- NaHgPbSb (F-43m, #216), Bi_Pb, 25% Bi substitution: HSE06 calculated gap between the highest occupied and lowest unoccupied levels 0.000 eV
- MgHgZnS3 (C2), Sb substituting for Hg, 1 in 5: evGW0@r2SCAN calculated gap between the highest occupied and lowest unoccupied levels 1.301 eV
- B20 cobalt monosilicide (P2_13, #198), Nb_Si, 1 out of 16: PBEsol calculated gap between the highest occupied and lowest unoccupied levels 0.000 eV
- HfSn3S8 (Pm, #6), Sb_Sn (site 2 of 3), 1 out of 6: HSE06+D3(BJ) calculated gap between the highest occupied and lowest unoccupied levels 0.000 eV
- CdZn6O7 (C2, #5), N_O (site 1 of 4), 14.3% N substitution: r²SCAN calculated gap between the highest occupied and lowest unoccupied levels 0.135 eV
- ordered In0.75Al0.25As0.75Sb0.25 (Pmm2, #25): AM05 calculated gap between the highest occupied and lowest unoccupied levels 0.000 eV
- Bi3Te2S (P-3m1), Zn substituting for Bi (next to 3 S), 1 in 18: optB88-vdW calculated gap between the highest occupied and lowest unoccupied levels 0.000 eV
- In2Al3P3Sb2 (R3m): OFR2 calculated gap between the highest occupied and lowest unoccupied levels 0.000 eV
- Cs2LiCoC6N6 (Fm-3m, #225), V_N^0, 32-site supercell: HSE06 calculated gap between the highest occupied and lowest unoccupied levels 2.106 eV, M_tot per cell 1 Bohr magnetons, largest atomic spin magnetic moment 0.531 Bohr magnetons
- Ga3P2As (P6_3mc, #186), V_P^0 (site 1 of 2), 36-site supercell: mBEEF calculated gap between the highest occupied and lowest unoccupied levels 0.000 eV
- Cs3CoCl5 (I4/mcm, #140), Li_i^0, 36-site supercell: HSE06 calculated gap between the highest occupied and lowest unoccupied levels 0.661 eV, M_tot per cell 11 Bohr magnetons, largest atomic spin magnetic moment 2.656 Bohr magnetons
- In2AlBAs4 (Amm2, #38), Si_B, 1 out of 4: LDA calculated gap between the highest occupied and lowest unoccupied levels 0.000 eV
- Zr2TiS2Se4 (P3m1, #156), Nb_Zr (next to 6 Se), 1 out of 8: mBEEF calculated gap between the highest occupied and lowest unoccupied levels 0.000 eV
- BaCuBi (P6_3/mmc, #194): PBEsol calculated gap between the highest occupied and lowest unoccupied levels 0.000 eV
- Ba2GaAsO (P-1): PBEsol+D3(BJ) calculated gap between the highest occupied and lowest unoccupied levels 0.000 eV
- clinoenstatite-type magnesium metagermanate, Ag_Mg (site 1 of 2), 1 out of 8: HSE06 calculated gap between the highest occupied and lowest unoccupied levels 1.823 eV, M_tot per cell 1 Bohr magnetons, largest atomic spin magnetic moment 0.566 Bohr magnetons
- SbSe (C2/m, #12): HSE06+D3(BJ) calculated gap between the highest occupied and lowest unoccupied levels 0.000 eV
- Si3Ge2Sn (I-4m2, #119): LDA calculated gap between the highest occupied and lowest unoccupied levels 0.190 eV
- In6NP3As2 (Pm, #6): HSE06 calculated gap between the highest occupied and lowest unoccupied levels 0.052 eV
- copper metasilicate (Pmma, #51): M05 (remark: not the ground state) calculated gap between the highest occupied and lowest unoccupied levels 4.191 eV, largest atomic spin magnetic moment 0.719 Bohr magnetons
- ordered In0.375Ga0.625Sb (P3m1, #156), V_In^0 (site 3 of 3), 48-site supercell: LDA (remark: doubtful: the moment doesn't fit the electron count, so bands are partly filled on this k-mesh) calculated gap between the highest occupied and lowest unoccupied levels 0.000 eV
- CdHg2SSe2 (Cm), Te substituting for S, 1 in 6: r2SCAN+D4 calculated gap between the highest occupied and lowest unoccupied levels 0.048 eV
- CdHg6Te7 (Cm, #8), Se_Te (site 6 of 7), 1 out of 21: HSE06 calculated gap between the highest occupied and lowest unoccupied levels 0.025 eV
- germanium disulfide (I-42d, #122), Nb_Ge, 1 out of 10: GW (G₀W₀@HSE06) calculated gap between the highest occupied and lowest unoccupied levels 1.998 eV
- chalcopyrite CdGeP2 (I-42d), Co substituting for Ge, 1 in 8: LDA calculated gap between the highest occupied and lowest unoccupied levels 0.000 eV
- ordered In0.875Al0.125As (R3m, #160), V_In^0 (site 5 of 7), 48-site supercell: HSE06 calculated gap between the highest occupied and lowest unoccupied levels 0.000 eV
- ordered InTe0.5Se0.25S0.25 (R3m, #160), Cl_Te (site 2 of 2), 1 out of 8: r2SCAN+D3(BJ) calculated gap between the highest occupied and lowest unoccupied levels 0.000 eV
- antifluorite lithium oxide, Cr_Li, 1 out of 32: HSE06 calculated gap between the highest occupied and lowest unoccupied levels 2.884 eV, M_tot per cell 5 Bohr magnetons, largest atomic spin magnetic moment 4.089 Bohr magnetons
- TiS2 (I41/amd), Mo substituting for Ti, 1 in 8: AM05 calculated gap between the highest occupied and lowest unoccupied levels 0.000 eV
- ordered Ge0.5625Si0.4375 (Pmm2, #25), V_Si^0 (site 4 of 7), 32-site supercell: HSE06 calculated gap between the highest occupied and lowest unoccupied levels 0.000 eV
- chalcopyrite copper gallium telluride, Ti_Cu, 1 out of 8: LDA (remark: doubtful: the moment doesn't fit the electron count, so bands are partly filled on this k-mesh) calculated gap between the highest occupied and lowest unoccupied levels 0.000 eV
- zirconium disulfide (P6_3mc, #186), Sb_Zr, 1 out of 8: HSE06+D3(BJ) calculated gap between the highest occupied and lowest unoccupied levels 0.000 eV